Computed values

Within r²SCAN+rVV10, a Hf atom (bonded to 4 O, and to 2 O of the surface) of intact adsorbed Hf(OtBu)4 on hydroxylated monoclinic HfO2(-111), with 2.3 terminal OH and 2.3 bridging OH per nm² (coverage 0.57 per nm²) is found to have a Hf-O bond length (min) of 1.93 Å, a longest Hf-O bond distance of 2.16 Å, a shortest Hf–O bond length to the surface of 2.21 Å, a distance from Hf to the farthest surface O atom bonded to it of 2.30 Å and a height above the topmost non-hydrogen atom of the adsorbate-free surface of 1.1 Å.